1. NiV8(100) surface in I4/mmm, no. 139, 8.7 Å film: HSE (remark: doubtful: the cells may be in different spin or electronic states, so their differences needn't come from the stated change) density of states within about 0.2 eV of the Fermi level 0.832 states/eV per atom
2. 9R Li in R-3m, (0001) surface, 22.3 Å film: BLYP density of states within about 0.2 eV of the Fermi level 0.513 states/eV per atom
3. PrCuSb2 in P4/nmm, (100) surface, 4.3 Å film: PBEsol+SOC density of states within about 0.2 eV of the Fermi level 1.972 states/eV per atom, largest spin moment on one atom 2.108 μB, largest orbital moment on one atom, in size 1.516 μB
4. Ca2Pd3Sb2 in C2/m, (100) surface, 14.9 Å film: r2SCAN+SOC density of states within about 0.2 eV of the Fermi level 0.451 states/eV per atom